Computed values

r2SCAN gives Cr2Rh3Zn (P4/mmm) (remark: without LO-TO splitting) a highest zone-center phonon of 266 cm-1.
PBEsol+U gives W substituting for Ti in ilmenite NiTiO3 (R-3) (1 in 8) (remark: not the ground state; doubtful) a net spin moment of the cell of 14 μB and a largest spin moment on one atom of 1.742 μB.
HSE06 predicts that Cd replacing Sc (Cd_Sc) in rhombohedral ScNi2AsO6 (R3) (sublattice concentration 1/4) has a computed widest gap near the Fermi level of 2.023 eV, a computed gap between filled and empty levels of 1.360 eV, a net spin moment of the cell of 1 μB and a largest spin moment on one atom of 1.696 μB.
PBEsol+DMFT gives tetragonal Hf2MnAu9 (P4/mmm) a largest lasting moment of a d shell in the paramagnet of 3.794 μB and a largest instantaneous moment of a d shell of 3.846 μB.
PBEsol gives tetragonal BaPd4Ge4 (I4/m) a formation energy of -0.55 eV/atom.
r²SCAN+D3(BJ)-ATM predicts that a (11-20)-oriented surface of hexagonal Zr2VC (P6_3/mmc) (film thickness 6.4 Å) (remark: doubtful) has a magnetic moment of 0.26 μB/atom.
HISS predicts that a (010)-oriented surface of monoclinic KAuCdS2 (P2/c) (film thickness 5.3 Å) (remark: doubtful: it includes the strain energy of another functional's geometry) has a surface energy of 0.51 J/m2.
PBEsol gives Sr2AuZn3 (Fmmm) a density of states within about 0.4 eV of the Fermi level of 0.609 states/eV per atom.
r2SCAN predicts that monoclinic Au2Ag8In (C2/m) has a volume of 17.7 Å³/atom.
PBEsol predicts that monoclinic PdRhAg (P2/m) has a volume of 14.8 Å³/atom.
HSE06 gives As substituting for S (site 2 of 6) in Mg3Cd4S6Se (Cm) (1 in 12) a computed gap between filled and empty levels of 1.307 eV, a net spin moment of the cell of 1 μB and a largest spin moment on one atom of 0.344 μB.
PBEsol predicts that W2RuNi2Si4 (P3m1) has a computed band gap of 0.00 eV.
PBEsol gives a neutral Ar interstitial in Y10Ga3Bi3 (P-62m) (32-atom cell, from the pure elements) a formation energy of 2.30 eV.
r2SCAN gives tetragonal Li4Ti4Pt4Al3Ga (I4mm) a density of states within about 0.4 eV of the Fermi level of 0.456 states/eV per atom.
SCAN+rVV10 gives W replacing Si (W_Si) in cubic calcium metasilicate perovskite (Pm-3m) (sublattice concentration 1/8) (remark: doubtful: differences from other cells or methods may come from unequal k-meshes, smearings or other settings) a largest spin moment on one atom of 1.451 μB.
PET-MAD-S 1.6 (machine-learned potential) predicts that Al replacing Ti (Al_Ti) (3-fold site) in hexagonal Ti2MoC2Si (P6_3mc) (sublattice concentration 1/16) has a substitution energy of 1.88 eV.